aqueous H⁺ dissociation ([Ni(C₄H₄O₆)(H₂O)₅] = [Ni(C₄H₃O₆)(H₂O)₃]⁻ + 2 H₂O + H⁺), ligand, in any protonation state: L-tartrate by ωB97M-V/SMD//B3LYP-D4 with 12 explicit outer waters (remark: this method missed its lab check; the method's mean absolute error on like measurements is 1.6 log units) → acidity constant pK_a at 25 °C 6.2, ΔG° of reaction at 25 °C 35.5 kJ mol⁻¹